Crystal; Case; Method; Remark; Activation energy from the adsorbed reactant [eV]
the reaction CH2CHO* → CH2CO* + H* on Mo(110); -; rev-vdW-DF2; this method missed its lab check; 0.57
cyclo[CH₂CHCHCHCHCH]* → C₆H₆* + H* on Ru(0001); -; rev-vdW-DF2; this method missed its lab check; 0.47
CH₃CHOH* dissociation to CH₂CHOH* + H* at the (111) surface of iridium; -; r2SCAN+rVV10//rev-vdW-DF2; the same calculation in rev-vdW-DF2 missed its lab check; 0.53
the reaction PF2O* → PF2* + O* on Rh(111); -; r2SCAN+rVV10//rev-vdW-DF2; "the same calculation in rev-vdW-DF2 missed its lab check; the slab's lower magnetic state isn't used"; 1.52
splitting of surface-bound SiHCl₃ into adsorbed SiCl₃ and one hydrogen adatom on the silicon-terminated (112) face of tetragonal MoSi₂ precovered with 12.1 oxygen atoms per square nanometer; lateral cell area: 1.24 nm²; optB88-vdW//rev-vdW-DF2; "the same calculation in rev-vdW-DF2 missed its lab check on clean surfaces' barriers; the surface itself rearranges; the layer has a lower arrangement that the search missed; may include a further rebuilding of the surface; only an estimate, as no saddle converged"; 0.95
the reaction SiI3OC(CH3)(CHC(CH3)(O))* → acac* + SiI3* on Si-terminated CoSi2(111); acac: acetylacetonate; RPBE//rev-vdW-DF2; "a lower, chelated state may have been missed; only an estimate, as no saddle converged; the reactant is unbound in this method, so this means little"; 0.92